Computed values

Within SOGGA, Au8CdInSb6 in Immm (remark: doubtful: it includes the strain energy of another functional's geometry) is found to have an energy of mixing from Au4InSb3 and Au4CdSb3 in the Cmmm structure of -1.343 meV/atom.